Simulation summary

| Crystal | Space group | Functional | Result |
|---|---|---|---|
| Pt₄Al | I4/m | r2SCAN+rVV10 | electronic density of states near the Fermi level (within about 0.4 eV) 0.857 states/eV per atom |
| Ca₂O₂BrCl₂ | C2/m | vdW-DF3-opt2 | electronic density of states near the Fermi level (within about 0.4 eV) 0.330 states/eV per atom |
| LuScTi4Co6 | I4/mmm | LDA | electronic density of states near the Fermi level (within about 0.4 eV) 1.104 states/eV per atom; largest on-site spin moment 0.000 μB |
| Y₃Lu₃Ru₄In₂ | I4/mmm | r2SCAN+SOC | electronic density of states near the Fermi level (within about 0.4 eV) 0.474 states/eV per atom; excess enthalpy over a mechanical mixture of P4/mmm Y₃Ru₂In and P4/mmm Lu₃Ru₂In 6.843 meV per atom |